Simulation summary

At the r2SCAN+rVV10 level, Ba3MnO4 in R-3c shows a magnetic moment of 0.0 μB per atom. At the HSE level, Nowotny–Juza lithium zinc arsenide shows a magnetic moment of 0.0 μB per atom. At the GGA-PBE level, V5Pd in P6_322 shows a formation energy from the elements of 0.1 eV atom⁻¹. At the GGA-PBE level, BaBe2P2 in P-3m1 shows a theoretical density of 3.84 g/cm^3, an energy relative to the most stable decomposition products of 131 meV per atom and a cohesion energy of 3.87 eV atom⁻¹. According to r2SCAN+rVV10, potassium astatide in Pm-3m has a formation energy from the elements of -1.5 eV atom⁻¹. At the r²SCAN level, MnZnSb in P2_1/m shows a magnetic moment of 0.0 μB per atom. According to r²SCAN, BaTc2As2 in I4/mmm (remark: the magnetic order is undecided) has a maximum on-site magnetic moment of 0.78 μ_B, a magnetization of 0.18 T, a Fermi-level spin polarization magnitude of 6 % and a ferromagnetic stabilization energy relative to the lowest competing magnetic order of 1 meV per magnetic atom. At the r²SCAN level, cubic potassium calcium fluoride shows a theoretical density of 2.63 g/cm^3 and a cohesion energy of 4.80 eV atom⁻¹. In the lab, KCaF3 (Pnma) shows a density of 2.67 g/cm³ (single crystal, laser host, lightly Yb-doped).